Computed values

Task: estimate the PBEsol ΔSCF on r2SCAN+rVV10 geometries result for an F atom (bonded to N; one of 2 alike) of intact adsorbed NF3 on bare m-HfO$_{2}$(001) surface (coverage 0.95 per nm²) (remark: not checked against measurements; the surface is metastable, as it has a lower form; at best metastable, as a reacted form is lower; less sure, as electrons probably drifted into a level that the hole pulls down).
Answer: F 1s binding energy shift relative to F bonded to N in gas-phase NF$_{3}$ -0.43 eV